According to DFT-r2SCAN, the CsAs3O8(10-10) surface (P-3, No. 147) has a surface energy of 0.48 J/m2.
At the DFT-r2SCAN level, the Ta5Mn3(112) surface (P4/mmm, No. 123) (no spin) shows a surface energy of 3.21 J/m2.
At the DFT-r2SCAN level, the Ba2Zr3S8(110) surface (C2/m, No. 12) shows a surface energy of 0.42 J/m2.
According to DFT-r2SCAN, the Ba3Cr2S6(11-20) surface (R-3c, No. 167) has a surface energy of 0.60 J/m2.
At the r2SCAN+rVV10 level, the Pt7Au2(11-20) surface (P-31m, No. 162) shows a surface energy of 2.04 J/m2.
According to r2SCAN+rVV10, the HfPt8(301) surface (I4/mmm, No. 139) has a surface energy of 2.24 J/m2.
At the DFT-r2SCAN level, the chalcopyrite LiGaTe2(110) surface shows a surface energy of 0.33 J/m2.
According to DFT-r2SCAN, the (101) surface of Sc2PdIn8 (P4/mmm) has a surface energy of 0.78 J/m2.
At the r2SCAN+rVV10 level, the Cd2SnSiAs4(103) surface (I-4, No. 82) shows a surface energy of 0.81 J/m2.
According to DFT-r2SCAN, the In8SbAs7(110) surface (F-43m, No. 216) has a surface energy of 0.54 J/m2.
At the DFT-r2SCAN level, the Fe8Al(100) surface (I4/mmm, No. 139) shows a surface energy of 2.26 J/m2.
At the DFT-r2SCAN level, the (211) surface of CdGeAsP (I212121) shows a surface energy of 0.71 J/m2.